DFT results

r2SCAN meta-GGA predicts that an In atom (neighbours O at 2.00, 2.04, 2.06 and 2.32 Å; nearest metal Zn at 2.96 Å; 2.68 Å from the defect) at an O vacancy (charge +2; the missing O was bonded to 2 In and 1 Zn; nearest metals In at 2.5 Å, Zn at 2.6 Å, In at 2.7 Å, Ga at 3.3 Å and Ga at 3.6 Å) in low-density a-InGaZnO₄ (ρ = 4.75 g/cm³) (remark: not checked against measurements; a learned potential made the glass; the structure isn't a minimum in HSE06; includes a lasting rearrangement of the glass; without the cell's charged background, about 0.2 eV higher per unit of positive charge; with the core hole its sign may differ) has an initial-state contribution to the In 1s binding energy shift from the average over In atoms in the defect-free film of 0.91 eV and an initial-state ΔBE(In 1s) vs. the same atom without the defect of 0.55 eV.